Computed values

vacancy-compensated Ba-doped Pca2₁ Hf0.5Zr0.5O2, Ba on 6.25% of cation sites and vacancies on 3.12% of O sites ((111) film at -2% biaxial strain, one quasi-random Hf15Zr15Ba2O62 cell) was studied in r2SCAN+rVV10, where its effective CN of Ba equals 6.8, its mean interatomic distance from Ba to its bonded neighbors equals 2.591 Å, its effective CN of Hf equals 6.6, its mean interatomic distance from Hf to its bonded neighbors equals 2.112 Å, its effective CN of Zr equals 6.4 and its mean interatomic distance from Zr to its bonded neighbors equals 2.125 Å.
Within r2SCAN+rVV10, polar orthorhombic (Pca21) HfO2 with Ba on 3.12% of the cation sites and compensating vacancies on 1.56% of the O sites ((001) film at -3% biaxial strain, one quasi-random Hf31BaO63 cell) is found to have an effective CN of Ba of 6.8, a mean interatomic distance from Ba to its bonded neighbors of 2.567 Å, an effective CN of Hf of 6.7, a mean interatomic distance from Hf to its bonded neighbors of 2.105 Å, an effective CN of O of 3.3 and a mean interatomic distance from O to its bonded neighbors of 2.104 Å.
Within r2SCAN+rVV10, Ba-alloyed SrTiO3 perovskite with 4 Ba on the Sr sublattice per 8 formula units (one quasi-random cell, (001) film at -2% biaxial strain, space group P42mc) (remark: not checked against measurements; for one orientation of the dopants) is found to have an effective coordination number (ECN) of barium of 11.9, a maximum displacement of barium atoms from their ideal sites of 0.11 Å, a ⟨Ti–X⟩ bond length of 1.931 Å, a minimum Ti bond distance d_min of 1.840 Å, an effective coordination number (ECN) of titanium of 5.4 and a maximum displacement of titanium atoms from their ideal sites of 0.18 Å.
Within r2SCAN+rVV10, polar orthorhombic (Pca21) Hf0.25Zr0.75O2 with Ba on 6.25% of the cation sites and compensating vacancies on 3.12% of the O sites (stress-free, one quasi-random Zr23Hf7Ba2O62 cell) is found to have an effective CN of Ba of 6.8, a mean interatomic distance from Ba to its bonded neighbors of 2.612 Å, an effective CN of Zr of 6.5, a mean interatomic distance from Zr to its bonded neighbors of 2.140 Å, an effective CN of Hf of 6.6 and a mean interatomic distance from Hf to its bonded neighbors of 2.125 Å.
vacancy-compensated Ba-doped Pca2₁ Hf0.5Zr0.5O2, Ba on 3.12% of cation sites and vacancies on 1.56% of O sites ((111) film at -1% biaxial strain, one quasi-random Zr16Hf15BaO63 cell) was studied in r2SCAN+rVV10, where its effective CN of Ba equals 7.0, its mean interatomic distance from Ba to its bonded neighbors equals 2.588 Å, its effective CN of Hf equals 6.7, its mean interatomic distance from Hf to its bonded neighbors equals 2.122 Å, its effective CN of Zr equals 6.6 and its mean interatomic distance from Zr to its bonded neighbors equals 2.137 Å.
P42/nmc-phase ZrO2 whose cation sites are 3.12% Ba and whose O sites are 1.56% vacant, the vacancies compensating the dopant (clamped to the polar phase's (111) plane at 0% biaxial strain, in its own lowest orientation, one quasi-random Zr31BaO63 cell) was studied in r2SCAN+rVV10, where its effective CN of Ba equals 7.4, its mean interatomic distance from Ba to its bonded neighbors equals 2.585 Å, its effective CN of Zr equals 6.5, its mean interatomic distance from Zr to its bonded neighbors equals 2.149 Å, its effective CN of O equals 3.3 and its mean interatomic distance from O to its bonded neighbors equals 2.152 Å.
Within r2SCAN+rVV10, Ba-alloyed SrZrO3 perovskite with 4 Ba on the Sr sublattice per 8 formula units (one quasi-random cell, stress-free, space group Pmm2) (remark: not checked against measurements) is found to have an effective coordination number (ECN) of barium of 10.4, a maximum displacement of barium atoms from their ideal sites of 0.07 Å, a ⟨Zr–X⟩ bond length of 2.098 Å, a minimum Zr bond distance d_min of 2.078 Å, an effective coordination number (ECN) of zirconium of 6 and a maximum displacement of zirconium atoms from their ideal sites of 0.03 Å.
Within r2SCAN+rVV10, vacancy-compensated Ba-doped Pca2₁ HfO2, Ba on 6.25% of cation sites and vacancies on 3.12% of O sites (stress-free, one quasi-random Hf30Ba2O62 cell) is found to have an effective CN of Ba of 6.7, a mean interatomic distance from Ba to its bonded neighbors of 2.599 Å, an effective CN of Hf of 6.5, a mean interatomic distance from Hf to its bonded neighbors of 2.125 Å, an effective CN of O of 3.2 and a mean interatomic distance from O to its bonded neighbors of 2.126 Å.
Within r2SCAN+rVV10, vacancy-compensated Ba-doped Pca2₁ Hf0.5Zr0.5O2, Ba on 3.12% of cation sites and vacancies on 1.56% of O sites (stress-free, one quasi-random Zr16Hf15BaO63 cell) is found to have an effective CN of Ba of 7.0, a mean interatomic distance from Ba to its bonded neighbors of 2.596 Å, an effective CN of Hf of 6.7, a mean interatomic distance from Hf to its bonded neighbors of 2.129 Å, an effective CN of Zr of 6.6 and a mean interatomic distance from Zr to its bonded neighbors of 2.144 Å.
Within r2SCAN+rVV10, monoclinic (P21/c) ZrO2 with Ba on 6.25% of the cation sites and compensating vacancies on 3.12% of the O sites (clamped to the polar phase's (111) plane at -2% biaxial strain, in its own lowest orientation, one quasi-random Zr30Ba2O62 cell) is found to have an effective CN of Ba of 6.1, a mean interatomic distance from Ba to its bonded neighbors of 2.577 Å, an effective CN of Zr of 6.3, a mean interatomic distance from Zr to its bonded neighbors of 2.127 Å, an effective CN of O of 3.2 and a mean interatomic distance from O to its bonded neighbors of 2.129 Å.
vacancy-compensated Ba-doped Pca2₁ HfO2, Ba on 9.38% of cation sites and vacancies on 4.69% of O sites (stress-free, one quasi-random Hf29Ba3O61 cell) was studied in r2SCAN+rVV10 (remark: a more distorted form of the stress-free polar phase is lower), where its effective CN of Ba equals 6.1, its mean interatomic distance from Ba to its bonded neighbors equals 2.547 Å, its effective CN of Hf equals 6.4, its mean interatomic distance from Hf to its bonded neighbors equals 2.125 Å, its effective CN of O equals 3.2 and its mean interatomic distance from O to its bonded neighbors equals 2.130 Å.
Within r2SCAN+rVV10, P42/nmc-phase ZrO2 whose cation sites are 6.25% Ba and whose O sites are 3.12% vacant, the vacancies compensating the dopant (stress-free, one quasi-random Zr30Ba2O62 cell) (remark: the tetragonal cell is distorted, and is tetragonal only on average) is found to have an effective CN of Ba of 8.2, a mean interatomic distance from Ba to its bonded neighbors of 2.648 Å, an effective CN of Zr of 6.6, a mean interatomic distance from Zr to its bonded neighbors of 2.148 Å, an effective CN of O of 3.3 and a mean interatomic distance from O to its bonded neighbors of 2.153 Å.